Computed values

With PBE0@PBE, we obtain for a sheet of MoSTe (remark: doubtful) a CBM depth below vacuum of 4.24 eV. With DFT (LDA), we obtain for the (11-20) surface of K2ClBr in R-3m (8.8 Å film) a CBM depth below vacuum of 1.81 eV. With DFT-PBEsol, we obtain for the trigonal AlGa2As3(11-20) surface in P3m1, No. 156 (10.1 Å film) a CBM depth below vacuum of 4.41 eV. With DFT-PBE, we obtain for the monoclinic PbCaF4(010) surface in P2_1/m, No. 11 (7.5 Å film) a CBM depth below vacuum of 1.87 eV. Calculations on a neutral selenium-site vacancy (V_Se) (site 1 of 6) in a sheet of Bi3SbSe6 (20-atom cell) with DFT-PBEsol (remark: doubtful) yield a CBM depth below vacuum of 4.82 eV. Calculations on a two-dimensional (2D) nanosheet of monoclinic GaIn3Te2Se2 in Cm, No. 8 (2 layers) with r2SCAN+D4 (remark: doubtful) yield a CBM depth below vacuum of 4.34 eV. With DFT-r2SCAN, we obtain for hafnium substituting for vanadium (Hf_V) (site 2 of 2) in a sheet of MoV2O8 (1 in 6) (remark: doubtful) a CBM depth below vacuum of 7.48 eV. Calculations on the tetragonal Sn4PbTe5(110) surface in I4/mmm, No. 139 (9.7 Å film) with DFT-HSE06 yield a CBM depth below vacuum of 3.72 eV. Calculations on the trigonal CdHgSe2(11-20) surface in P3m1, No. 156 (8.8 Å film) with DFT-PBE yield a CBM depth below vacuum of 4.59 eV. Calculations on a sheet of WSeS in C2/m (1 layer) with PBE+D3(BJ) yield a CBM depth below vacuum of 3.52 eV. Calculations on the trigonal HgSiN2(11-20) surface in P3m1, No. 156 (4.7 Å film) with DFT-r2SCAN (remark: doubtful: the cells may differ in a second way, such as a distortion that only some of them made, so their differences needn't come from the stated change) yield a CBM depth below vacuum of 5.40 eV. Calculations on a two-dimensional (2D) nanosheet of rhombohedral InSbSe3 in R3m, No. 160 (1 layer) with PBE+D3(BJ) (remark: doubtful) yield a CBM depth below vacuum of 5.04 eV. Calculations on the (11-20) surface of Sn2PbSeTe2 in P3m1 (8.8 Å film) with HSE06@PBE yield a CBM depth below vacuum of 3.75 eV. With HSE06@PBE, we obtain for the tetragonal SnGeO4(110) surface in I4_1md, No. 109 (4.7 Å film) a CBM depth below vacuum of 6.00 eV. With DFT-PBEsol, we obtain for the wurtzite aluminum monophosphide(10-10) surface in P6_3mc, No. 186 (10.0 Å film) a CBM depth below vacuum of 3.97 eV. Calculations on the (10-10) surface of SnSi3 in P-3m1 (10.5 Å film, hydrogen-capped) with revTPSS yield a CBM depth below vacuum of 4.00 eV. With HSE06@PBE, we obtain for the zincblende gallium monophosphide(110) surface in F-43m, No. 216 (7.8 Å film) a CBM depth below vacuum of 3.86 eV. Measurements on the (110) surface of GaP (F-43m) find an electron affinity of 3.45 eV (single crystal, (110) face, cleaved surface, approximate preliminary value, photoemission). Calculations on a (010) film of ZrO2 (about 10 Å thick) with DFT-r2SCAN yield a CBM depth below vacuum of 3.58 eV. With PBE+D3, we obtain for the orthorhombic AlGaP2(010) surface in Pmc2_1, No. 26 (13.4 Å film) a CBM depth below vacuum of 3.96 eV. Calculations on a (001)-oriented surface of monoclinic zirconium titanate (ZrTiO4) in P2_1, No. 4 (15.4 Å film) with vdW-DF-C09 yield a CBM depth below vacuum of 1.51 eV. Calculations on a two-dimensional (2D) nanosheet of tungsten(IV) sulfide (WS2) with DFT-PBE yield a CBM depth below vacuum of 3.91 eV. Calculations on a film, in (11-20) orientation, of Al2SrSi2 (about 8 Å thick (on the ordered crystal's own axes), with Ca for the outermost Sr) with HSE03 yield a CBM depth below vacuum of 3.34 eV. With DFT-PBE, we obtain for the (11-20) surface of YNaOS in P3m1 (6.4 Å film) a CBM depth below vacuum of 2.09 eV. Calculations on the calcium dicarbide-II(010) surface (6.1 Å film) with DFT-PBEsol yield a CBM depth below vacuum of 3.22 eV.